Crystal  Case  Functional  Remark  Result
organosilicate glass (SiCOH) with one methyl group to three Si (modelled as Si30C10O55H30)  reaction Si-O + CH3OH → Si-OCH3 + H-O of one molecule with one Si-O bond, at one 1.63 Å bond picked for a low transition state, with the attacked Si bonded to 4 O, and the leaving O to 2 Si at an angle of 126° to the bond  rev-vdW-DF2 on r2SCAN+rVV10 geometries  not checked against measurements; the glass is a bond-switching model  energy of the molecule beside the bond before it reacts (relative to the free gas and the empty glass) -0.58 eV
one vanadium atom on free-standing monolayer 1H-MoSe2 with oxygen in place of one selenium of the upper face  at its deepest site  r2SCAN+rVV10  a lower state that displaces an atom of the sheet isn't counted  shortest V-Se distance 2.52 Å